We ran r²SCAN+rVV10 on a free-standing (100) film of 6 cation layers cut from monoclinic (P21/c) Hf0.5Zr0.5O2 (Hf and Zr in alternate planes, with 2 HCl taken up on each face per 27 Å² cell) (remark: not checked against measurements) and found that its mean cation q_Bader (cation layer 1 from the surface, two-face average) is 2.62 e, its mean cation q_Bader (cation layer 2 from the surface, two-face average) is 2.67 e and its mean cation q_Bader (cation layer 3 from the surface, two-face average) is 2.66 e.
We ran ωB97M-V/SMD//B3LYP-D4 on the second intermediate in the aqueous cleavage of the Si-Si bond of Si(OSiH3)(SiH3)(OH)-SiH3 (a cluster model of silicon with oxygen) by HF2⁻ (3 further explicit waters, etchant at 1 mol/L, associative path; at this point: with the bond broken and a new group on the center) and found that its central Si atomic charge (IAO) is 1.58 e, its net atomic charge of the leaving Si from IAO population analysis is -0.21 e and its Si–F Wiberg index for the newly created bond is 0.60.
When an O atom (bonded to 2 Ga and 1 Zn; 3.52 Å from the defect) at an O vacancy (charge +2; the missing O was bonded to 1 In, 1 Ga and 1 Zn; nearest metals In at 2.4 Å, Zn at 2.5 Å, Ga at 3.0 Å, Ga at 3.4 Å and Zn at 3.8 Å) in underdense amorphous InGaZnO4 of density 4.75 g/cm³ is calculated with DFT (r2SCAN) (remark: not checked against measurements; a learned potential made the glass; includes a lasting rearrangement of the glass; without the cell's charged background, about 0.2 eV higher per unit of positive charge; with the core hole its sign may differ), the initial-state O 1s core-level binding energy shift relative to the O average in the defect-free film is 0.52 eV and the initial-state O 1s core-level binding energy shift relative to the same atom in the defect-free structure is 0.05 eV.
When the reaction Mo(NH)Br2* → Mo(HBr)NBr* on Mo/N-terminated β-Mo2N(001) is calculated with RPBE//rev-vdW-DF2, the forward activation barrier from the adsorbed reactant is 2.01 eV.
We ran DFT (r2SCAN) on an extra Cl atom in amorphous WSi2 (mean over cells) (remark: not checked against measurements; the glass itself settled at a site, which makes this unsure; a site's energy may be too low, if the glass itself settled; a most stable site has a host atom moved to another place, and a lower one may have been missed; a learned potential made the glass) and found that its zero-point correction to the solution energy at the most stable site (from Cl2 gas) is 0.03 eV.
When NH2/NH-terminated a-Si3N4 after NH2 → Br exchange at 1.7 sites/nm² (rearranged structure) (1.16 nm² cell) is calculated with r²SCAN+rVV10 (remark: one patch of a glass that a learned potential made), the average Bader charge on added Br atoms coordinated to 1 Si is -0.73 e and the mean Br-Si bond length for added Br bonded to 1 Si is 2.286 Å.
We ran hybrid DFT (HSE06) on a P(Si) center in zircon-type HfSiO4 (charge 0, spin 1/2, about C2 symmetry, nucleus: Hf with 8 O at 2.11 to 2.27 Å, 3.5 Å from the atom with the most spin, mean of 2 alike) (remark: this charge is never the stable one; the isotropic part lacks core polarization) and found that its A_iso(¹⁷⁷Hf) is -6.56 MHz and its ¹⁷⁷Hf anisotropic hyperfine parameter b (A∥ = a + 2b) is 0.31 MHz.
We ran LAK on r²SCAN geometries on an O atom (bonded to 1 In and 3 Zn; 3.55 Å from the defect) at an O vacancy holding two H (charge +2; as one H on metal and a hydroxyl; the missing O was bonded to 2 In and 1 Ga; nearest metals Ga at 1.9 Å, In at 2.1 Å, In at 2.2 Å, Ga at 3.2 Å and Ga at 3.2 Å) in a-InGaZnO (In:Ga:Zn = 1:3:2) (remark: such values missed their lab check; a learned potential made the glass) and found that its C_Q(¹⁷O) is -3.25 MHz.
When the reactant complex of the gas-phase reaction Ru(tmm)(CO)2 + Si(NH2)(OSiH3)3 → RuH(NHSi(OSiH3)3)(tmm)(CO)2 (singlet; second reactant: a molecular model of an amino group on oxide; surface modeled: silicon oxynitride; tmm: trimethylenemethane) is calculated with PW6B95-D3(BJ)//ωB97X-D3(BJ) (remark: not checked against measurements), the enthalpy relative to the separated reactants at 298 K is -114.8 kJ/mol.
When gaseous ZnCl(hmds)⁻ (doublet, anion of: (bis(trimethylsilyl)amido)chlorozinc) is calculated with ωB97X-D3(BJ), the zero-point vibrational energy (ZPVE) is 6.255 eV.
We ran HSE06 + one-dimensional multiphonon theory on a Re(Zr) center in m-ZrO2 (net spin 0 μB at charge +3 and 1 μB at charge +2) (remark: the host also self-traps holes; the repulsion is overstated; such values missed their lab check badly, and real capture can be far faster) and found that its direct non-radiative multiphonon capture cross-section for holes at room temperature, defect initially in charge state +2 is 4.6e-23 cm², its direct non-radiative multiphonon capture cross-section for holes at 150 K, defect initially in charge state +2 is 1.3e-24 cm², its direct non-radiative multiphonon capture cross-section for holes at 450 K, defect initially in charge state +2 is 3e-22 cm², its hole trapping coefficient at room temperature via direct multiphonon emission, trap charge state +2 prior to capture is 3e-16 cm³/s and its apparent activation energy Eσ for hole capture at charge +2, from the cross-section near 300 K is 0.13 eV.
We ran rev-vdW-DF2 on r²SCAN+rVV10 geometries on one HF molecule in amorphous SiOCN with 11 at.% H (Si40O40N18C10H14 model) (at one cell's bottleneck, centred 2.55 Å from the nearest atom of the undisturbed glass, closest contact H to O 2.33 Å) (remark: not checked against measurements; the glass is a bond-switching model; for the intact gas, which may also react with the glass) and found that its permeation barrier (highest point on the lowest-barrier path through the glass, relative to the free gas) is -0.32 eV and its overall diffusion barrier along the optimal minimum-energy path (MEP) through the glass, referenced to the lowest-energy site is 0.37 eV.
We ran DFT (r2SCAN) on amorphous Pd78Cu6Si16 (a-Pd78Cu6Si16) (without spin, neighbours within 0.45 Å of the summed covalent radii) (remark: a learned potential made the glass) and found that its partial coordination number of Cu around Si is 0.19 and its partial coordination number of Pd around Si is 8.15.
When the reaction Al* + 3 F* + 3 HCl(g) → Al vacancy + AlCl3(g) + 3 HF(g) at a top Al atom (originally bonded to 4 F and 2 O) on amorphous form of AlOF (in a rebuilt form of the surface, 1.39 nm² cell) is calculated with HSE06-D3(BJ)//r²SCAN+rVV10 (remark: r2SCAN+rVV10 missed its lab check on which materials etch; one site of one small amorphous model), the energy change of the overall reaction per etched atom is 5.74 eV.
We ran r²SCAN+rVV10 on the band of the symmetric C-H stretch of CH2 bonded to C and N (mixed with the symmetric C-H stretch of CH3 bonded to N; 2 modes per cell) at the reacting site before the step O-H* + O-Hf(NEtMe)3* → (O)2Hf(NEtMe)2* + HNEtMe (earlier: Hf(NEtMe)4 binds at O-H and loses NEtMe as HNEtMe) on a-SiO2 surface at a coverage of 4.1 OH/nm² (1.5 nm² cell) (remark: such values missed their lab check in r2SCAN+rVV10; one small patch, and a learned potential made the glass) and found that its intensity-weighted average harmonic wavenumber is 2938 cm⁻¹, its 0→1 transition wavenumber (Morse oscillator estimate) is 2800 cm⁻¹ and its ω_harm (D in place of H) is 2136 cm⁻¹.
When the gas-phase reaction BMe(OMe)2 → BMe(OMe) + OMe is calculated with a collision-limit estimate on CCSD(T)//PBE0-D3(BJ) (remark: not checked against measurements), the log10 of an upper bound on the high-pressure rate constant in s⁻¹ at 200 °C is -42.7, the log10 of an upper bound on the high-pressure rate constant in s⁻¹ at 300 °C is -31.9 and the log10 of an upper bound on the high-pressure rate constant in s⁻¹ at 400 °C is -24.3.
When the reaction CoCl* → Co* + Cl* on Co/Si-terminated CoSi(100) precovered with 15.4 Si per nm² (1.17 nm² cell) is calculated with rev-vdW-DF2 (remark: this method missed its lab check on clean surfaces' barriers; the surface itself rearranges; the layer rearranges into a higher form than its reference, and a lower one may exist), the forward activation barrier from the adsorbed reactant is 0.05 eV, the reverse activation energy relative to the separately adsorbed products is 1.28 eV and the difference in gas-referenced transition-state energy between the covered and clean surfaces (covered − clean) is -1.25 eV.
We ran DFT (r2SCAN) on interstitial O paired with Ni substituting for Cu in cubic Cu (Fm-3m, cubic) (108-site supercell, 3.15 Å apart, sharing 3 host neighbours, O beside 6 Cu) and found that its Ni magnetic moment is 0.00 μ_B and its O magnetic moment is 0.00 μ_B.
We ran B3LYP-D4/C-PCM on the third transition state in the aqueous cleavage of the Ge-O bond of Ge(OH)2F-OSiH3 (a cluster model of SiGe's oxide) by water (3 further explicit waters, in pure water, associative path; at this point: H transfer) and found that its length of the Ge–O bond to the leaving group is 1.945 Å and its imaginary frequency (absolute value) is 514 cm⁻¹.
When monoclinic (P21/c) ZrO2 with Ti on 3.12% of the cation sites (stress-free, one quasi-random Zr31TiO64 cell) is calculated with DFT (PBEsol), the average clamped static dielectric constant is 21.2, the smallest principal static relative permittivity, strain-clamped is 17.2, the intermediate principal static κ at fixed strain is 22.2 and the largest eigenvalue of the static dielectric tensor at fixed strain is 24.4.
When the reaction [C7H5O]* + HfCp(NMe2)3 → NMe2* + [C7H5O]Hf(C5H5)(NMe2)2* (HfCp(NMe2)3 = (cyclopentadienyl)tris(dimethylamido)hafnium) at a full inhibitor layer of benzaldehyde (bound by benzaldehyde → C7H5O* + ½ H2; 2.5 per nm²), less one molecule per cell, on bare ruthenium(0001) (1.57 nm² cell) is calculated with r²SCAN+rVV10 (remark: an unconfirmed saddle), the reacting Hf-O distance at the transition state is 2.63 Å, the reacting Hf-N distance at the transition state is 2.30 Å and the reacting N-Ru distance at the transition state is 2.79 Å.
When the gas-phase reaction SiEt(OMe)3 → Si(OMe)3 + Et is calculated with ωB97M-V//PBE0-D3(BJ), the bond dissociation enthalpy (BDE) at 298 K is 396.8 kJ/mol, the reaction Gibbs energy, ΔrG, at T = 298 K and p = 1 bar is 340 kJ/mol, the reaction Gibbs energy, ΔrG, at T = 500 K and p = 1 bar is 300 kJ/mol and the reaction Gibbs energy, ΔrG, at T = 700 K and p = 1 bar is 261 kJ/mol.
When a Si(P) center in zinc-blende InP (F-43m, cubic) (charge -1, no free-carrier scattering, 1e20 defects/cm³) is calculated with r²SCAN + T-matrix and Boltzmann transport (remark: this method missed its lab check on dopants that give free carriers; the defect's scattering is probably a little low; the change in the bonds probably reaches beyond the atoms calculated), the lattice thermal conductivity at room temperature with defect scattering from force-constant changes only is 49.2 W/m-K.
We ran RPBE ΔSCF on r²SCAN+rVV10 geometries on a C atom (bonded to 2 H, C and Al, and to Mo of the surface) of intact adsorbed AlEt3 on Mo(110) with half a monolayer of O adsorbed at three-fold hollows in a (2×1) pattern (coverage 0.89 per nm²) (remark: its lab check passed, but had no case like this; at best metastable, as a reacted form is lower) and found that its C 1s XPS peak position on a Fermi-referenced binding-energy scale calibrated with one measured line is 283.28 eV.